compound & space group & method & PBEsol temperature derivative of pressure at constant volume and 300 K [MPa/K] \\
\hline
LiGeBO4 & I-4, #82 & PBEsol & 2.11 \\
Ca3WO6 & R-3, #148 & PBEsol & 2.91 \\
Pd3Ag2HgTe2 & Pmma & PBEsol & 5.34 \\
Na3AgO2 & Ibam, #72 & PBEsol & 3.69 \\
BaAg2GeS4 & I-42m, #121 & PBEsol & 1.64 \\
BiScO3 & R3c, #161 & PBEsol & 2.32 \\
CaMg9O10 & Pmmm & PBEsol & 5.30 \\
LiAlO2 & I-42d, #122 & PBEsol & 2.81 \\
MgAlSiN3 & P21 & PBEsol & 2.07 \\
B1 LiF & - & PBEsol & 7.45 \\
CsPaSe3 & Pm-3m, #221 & PBEsol & 0.74 \\
Li2RhCdIn & R-3m, #166 & PBEsol & 3.54 \\
Y2ZrO5 & P21/m, #11 & PBEsol & 3.88 \\
K3Ni6Ge2P4 & Cm, #8 & PBEsol & 1.82 \\
In2Ti3TeO12 & C2 & PBEsol & 3.03 \\